{"formula": "ordered GaAlTe2.5Se0.5", "sg": "P1", "xc": "DFT-PBEsol", "average volume per atom [Å³/atom]": 30}
{"formula": "ordered CuSi0.5Ge0.5O3", "sg": "Pmm2", "xc": "rev-vdW-DF2", "remark": "doubtful: the cells may be in different spin or electronic states, so their differences needn't come from the stated change", "alloy formation enthalpy from the Pmma parent compounds CuSiO3 and CuGeO3 [meV atom⁻¹]": 18.46}
{"formula": "Li2AcBS4", "sg": "I-42m", "case": "(100) facet, 12.6 Å film", "xc": "DFT (r2SCAN)", "specific surface energy [J m-2]": 0.8}
{"formula": "ordered Hf0.5Ti0.5WO4", "sg": "Imm2", "case": "N at the O position (N_O) (site 1 of 4), 3.12% N", "xc": "r²SCAN+D3(BJ)", "remark": "doubtful: the average over energy may be far from the value at the Fermi level itself, and can even change the other way", "density of states within about 0.4 eV of the Fermi energy [states/eV per atom]": 0.384}
{"formula": "ordered Tl2S0.5Te0.25Se0.25", "sg": "P-1", "xc": "r²SCAN-L", "calculated band gap [eV]": 0.0}
{"formula": "ordered Ba0.5Ca0.5IrO4", "sg": "C2", "xc": "DFT-PBEsol", "calculated band gap [eV]": 0.0}
{"formula": "intermetallic Mg2Pd3Pb", "sg": "C2/m", "xc": "DFT (r2SCAN)", "density of states within about 0.4 eV of the Fermi energy [states/eV per atom]": 0.353, "polycrystalline shear modulus in the Voigt-Reuss-Hill approximation [GPa]": 30.19, "aggregate Young's modulus Y (VRH) [GPa]": 82.75, "Hill-averaged Poisson ratio": 0.370, "longitudinal sound speed in the polycrystalline material [km/s]": 3.965, "vt (polycrystal) [km/s]": 1.799}
{"formula": "ordered W0.25Mo0.75Se2", "sg": "Imm2", "case": "neutral W-on-Mo antisite (W_Mo) (site 1 of 2), 24-atom cell, from the pure elements", "xc": "hybrid DFT (HSE06)", "remark": "doubtful: it includes the strain energy of another functional's geometry", "E_form [eV]": 0.4}
{"formula": "intermetallic Nb2PtPd9", "sg": "P4/mmm", "xc": "AM05", "density of states within about 0.4 eV of the Fermi energy [states/eV per atom]": 0.533}
{"formula": "ordered BaZr0.5Ti0.5O3", "sg": "Fm-3m", "case": "Sb at the Ti position (Sb_Ti), 1 in 4", "xc": "DFT-PBEsol", "substitution energy E_sub [eV]": 6.1}
{"formula": "FrCdI3 (francium cadmium iodide)", "sg": "C2/m", "xc": "MS1", "remark": "doubtful: it includes the strain energy of another functional's geometry", "formation enthalpy [eV/atom]": -1.1}
{"formula": "Ti2Rh4Ni2B (titanium rhodium nickel boride)", "sg": "I4/mmm", "case": "vanadium at the Ti position, 1 in 8", "xc": "hybrid DFT (HSE06)", "substitution energy E_sub [eV]": 1.7}